Simulation summary

| crystal | case | functional | remark | result |
|---|---|---|---|---|
| isolated system of one neutral zirconium atom and one neutral technetium atom | b = 0 trajectory on the lowest electronic state found, as a function of relative translational energy | scalar-relativistic LDA | not checked against measurements | distance of closest approach (at 1000 eV) 0.664 Å; distance of closest approach (at 3000 eV) 0.4721 Å |
| an isolated pair of neutral Ge and Nb atoms | lowest electronic state found, head-on collision, by centre-of-mass energy | scalar-relativistic Hartree-Fock | not checked against measurements | distance of closest approach (at 1000 eV) 0.616 Å; distance of closest approach (at 3000 eV) 0.4388 Å |
| isolated system of one neutral lithium atom and one neutral technetium atom | b = 0 trajectory on the lowest electronic state found, as a function of relative translational energy | scalar-relativistic MP2 | not checked against measurements | distance of closest approach (at 1 eV) 1.811 Å; distance of closest approach (at 3 eV) 1.503 Å; distance of closest approach (at 10 eV) 1.197 Å; distance of closest approach (at 30 eV) 0.958 Å; distance of closest approach (at 100 eV) 0.705 Å; distance of closest approach (at 300 eV) 0.4993 Å |
| isolated system of one neutral hydrogen atom and one neutral barium atom | b = 0 trajectory on the lowest electronic state found, as a function of relative translational energy | scalar-relativistic r²SCAN | not checked against measurements | distance of closest approach (at 1 eV) 1.444 Å; distance of closest approach (at 3 eV) 1.322 Å; distance of closest approach (at 10 eV) 1.094 Å; distance of closest approach (at 30 eV) 0.846 Å; distance of closest approach (at 100 eV) 0.582 Å; distance of closest approach (at 300 eV) 0.3745 Å |
| an isolated pair of neutral S and Ba atoms | lowest electronic state found, head-on collision, by centre-of-mass energy | scalar-relativistic PBE0 | not checked against measurements | distance of closest approach (at 1000 eV) 0.584 Å; distance of closest approach (at 3000 eV) 0.3941 Å |
| isolated system of one neutral cobalt atom and one neutral xenon atom | b = 0 trajectory on the lowest electronic state found, as a function of relative translational energy | scalar-relativistic CCSD(T) | not checked against measurements; less sure, as one determinant describes the pair poorly | distance of closest approach (at 1 eV) 2.375 Å; distance of closest approach (at 3 eV) 1.989 Å; distance of closest approach (at 100 eV) 1.104 Å |
| isolated system of one neutral ruthenium atom and one neutral thallium atom | b = 0 trajectory on the lowest electronic state found, as a function of relative translational energy | scalar-relativistic LDA | not checked against measurements; lacks spin-orbit coupling, which matters here | distance of closest approach (at 1 eV) 1.974 Å; distance of closest approach (at 3 eV) 1.894 Å; distance of closest approach (at 10 eV) 1.728 Å; distance of closest approach (at 30 eV) 1.511 Å; distance of closest approach (at 100 eV) 1.239 Å |
| isolated system of one neutral boron atom and one neutral molybdenum atom | b = 0 trajectory on the lowest electronic state found, as a function of relative translational energy | scalar-relativistic LDA | not checked against measurements | distance of closest approach (at 1 eV) 1.356 Å; distance of closest approach (at 3 eV) 1.301 Å; distance of closest approach (at 10 eV) 1.179 Å; distance of closest approach (at 30 eV) 1.004 Å; distance of closest approach (at 100 eV) 0.784 Å; distance of closest approach (at 300 eV) 0.576 Å |